DFT results

1T-TiS2 (space group P-3m1), interstitial H; r2SCAN+rVV10, against HSE06's band edges; formation energy of interstitial H⁺ with the Fermi level at the valence band maximum 0.47 eV
NaLi$_2$LaBi$_2$ (space group P$\bar{3}$m1), hydrogen in an interstitial position ($\mathrm{H_{i}}$); r2SCAN+rVV10, against HSE06's band edges; formation energy of interstitial H⁺ with the Fermi level at the valence band maximum 1.61 eV
AgCuHgGeTe$_4$ (space group I$\bar{4}$), hydrogen in an interstitial position ($\mathrm{H_{i}}$); r2SCAN, against HSE06's band edges; formation energy of interstitial H⁺ with the Fermi level at the valence band maximum 1.30 eV
stannite Cu$_2$ZnSnS$_4$, hydrogen in an interstitial position ($\mathrm{H_{i}}$); r2SCAN, against HSE06's band edges; formation energy of interstitial H⁺ with the Fermi level at the valence band maximum 0.97 eV